Calculated properties

Crystal & Space group & Case & Theory & Remark & Result \\
\hline
trigonal MnVCS & P3m1 & biaxially strained by +2.4% in the (0001) plane & PBEsol & doubtful & strain energy Es 12.16 meV atom⁻¹ \\
orthorhombic MgZrTiO5 & Amm2 & [100]–[010] shear strain: +4.5% & SCAN & - & strain energy Es 6.558 meV atom⁻¹; shear stress σs 3.781 GPa \\